* Nb2CuAl3 (space group #194): r²SCAN formation energy -0.48 eV/atom
* ScNbC2 (space group #166): r²SCAN formation energy -0.75 eV/atom
* Rb3LiU3Se8 (space group #166): r2SCAN+rVV10 formation energy -1.54 eV/atom
* Co3Ni3Pt (space group #176): r²SCAN formation energy -0.03 eV/atom
* MoCo2Ni (space group #139): r²SCAN formation energy 0.10 eV/atom
* LiY2Ti2O5S2 (space group #71): r²SCAN formation energy -3.02 eV/atom
* ScPaTe4 (space group #10): r2SCAN+rVV10 formation energy -1.13 eV/atom
* Nb2Ni2Sn (space group #65): r²SCAN formation energy -0.19 eV/atom